{"compound": "rhombohedral ZnInGaO₄ (indium gallium zinc oxide)", "space_group": "No. 160", "system": "substitutional Ce on the Zn site (CeZn), each chemical potential set to the energy per atom of the pure element", "method": "HSE06 hybrid DFT", "remark": "a hybrid suits this metal reservoir poorly; not checked against measurements", "formation energy with the Fermi level at midgap [eV]": -5.87, "most stable charge state with the Fermi level at midgap [e]": 2, "formation energy (charge +2, Fermi level at VBM) [eV]": -8.91, "formation energy (charge +1, Fermi level at VBM) [eV]": -6.70}
{"compound": "OH-terminated amorphous SiO₂ (4.1 OH nm⁻²)", "system": "reaction O-H* + Ru(tmm)(CO)3 → O-Ru(CO)3(tmm·H)* (Ru(tmm)(CO)3 = tricarbonyl(trimethylenemethane)ruthenium) at a full inhibitor layer of (dimethylamino)trimethylsilane (bound by SiMe3(NMe2) + H* → SiC3H9* + C2H7N; 2.8 per nm²), 1.45 nm² supercell", "method": "r²SCAN+rVV10", "remark": "not checked against measurements; an unconfirmed saddle; one patch of a glass that a learned potential made; the slab has a lower form", "transition-state level, with the zero of energy at the separated reactants [eV]": 2.37, "energy barrier with respect to the adsorbed state [eV]": 2.90, "transition-state destabilization by the inhibitor (positive if raised), inhibited minus uninhibited surface at their respective best sites [eV]": 2.20}
{"compound": "Ru (0001), bare", "system": "reaction Ru(cymene)(chd) → C16H21Ru* + H* (by C-H scission; Ru(cymene)(chd) = (1,3-cyclohexadiene)(p-cymene)ruthenium) at a full inhibitor layer of bis(dimethylamino)dimethylsilane (bound by SiMe2(NMe2)2 → SiC6H17N2* + ½ H2; 1.9 per nm²), 1.57 nm² supercell", "method": "r²SCAN+rVV10", "remark": "an unconfirmed saddle; the inhibitors move aside, over an unknown barrier", "qB(reacting Ru, TS) from Bader charge analysis [e]": -0.03, "qB(reacting C, TS) from Bader charge analysis [e]": -0.23, "qB(reacting H, TS) from Bader charge analysis [e]": -0.07}
{"compound": "OH-terminated amorphous HfO₂ (6.7 OH nm⁻²)", "system": "reaction O-H* + Hf(NMe2)4 → O-Hf(NMe2)3* + HNMe2 (Hf(NMe2)4 = tetrakis(dimethylamido)hafnium) at a full inhibitor layer of 1,2,4-triazole (bound by triazole + OH* → C2H2N3* + H2O; 4.2 per nm²), less one molecule per cell,, cell footprint 1.19 nm², gas pressure set to 10 Pa", "method": "transition-state theory on HSE06-D3(BJ)//r²SCAN+rVV10", "remark": "not checked against measurements; from a constrained structure, not a true saddle; one patch of a glass that a learned potential made; the top may be a constrained point on the way into the layer; with estimated vibrations", "Arrhenius activation energy Ea with the adsorbed state as initial state, T = 250 °C [eV]": 0.57, "log k (base 10, k in s⁻¹) for the surface reaction from the adsorbed state at 250 °C": 7.6, "log10 of the rate constant of the reverse reaction in s⁻¹ at 250 °C": 3.5, "log10 of the reactive uptake coefficient at 250 °C": -7.4}